DFT results

Be$_{12}$Ta (I4/mmm, No. 139) by PBEsol -> volume 8.6 Å³/atom
cubic ZnS, +3% (001) biaxial strain, out-of-plane dimension fixed by HSE06@PBE -> calculated band gap 2.81 eV [experiment: unstrained ZnS (β, F-43m): band gap 3.54 eV (300 K)]
alpha-SnO (P4/nmm), -0.75% biaxial strain in the (001) plane by PBE+D3(BJ) -> density of states within about 0.2 eV of the Fermi level 0.044 states/eV per atom, energy relative to the unstrained cell 1.098 meV/atom, mean in-plane stress, positive in tension -1.239 GPa
ZrAsBr, atomically thin sheet, under an in-plane biaxial strain of +4% by HSE06 -> calculated smallest direct gap 2.685 eV
Fe$_{3}$AlH (Pm$\bar{3}$m, No. 221), -1.6% [110] uniaxial strain by LDA -> magnetic moment 1.18 μB/atom
Al4As3P (P-43m) by PBE (remark: without LO-TO splitting) -> highest zone-center phonon 385 cm-1
LuF$_{3}$ (P$\bar{3}$m1, No. 164), -1.2% [0001] uniaxial strain by PBE -> energy relative to the unstrained cell 2.231 meV/atom, uniaxial stress, positive in tension -3.821 GPa
CdSb (P6$_{3}$/mmc, No. 194) by r2SCAN (remark: doubtful: it includes the strain energy of another functional's geometry) -> energy relative to the Pbca structure 204.5 meV/atom